Compound	Functional	Charge on the copper centre in the product by Hirshfeld partitioning [e]
gas-phase oxidative addition CuCp + H2O → CuHCp(OH)	ωB97X-D3(BJ)	0.52